Simulation summary

Calculations on Ta3N (Fddd) with r²SCAN yield a bulk modulus of 259 GPa.
Calculations on the Hf (101̄0) (P6₃/mmc)/C (100) (Fd3̄m) interface with r²SCAN+rVV10 (remark: this method failed a lab check: work of separation) yield a work of separation of 5.40 J/m².
Calculations on a film of MgBr₂ (0001) (P3̄m1) on Bi₂Te₃ (0001) (R3̄m) with r²SCAN+rVV10 with HSE06 band edges yield a valence offset (film less substrate) of -2.52 eV and a conduction offset (film less substrate) of 2.68 eV.
Calculations on the Ac (111) (Fm3̄m)/B₆O (101̄1) (R3̄m) interface, fit 2 with r²SCAN+rVV10 yield a shortest distance across of 2.43 Å and an interface dipole of -1.97 eV.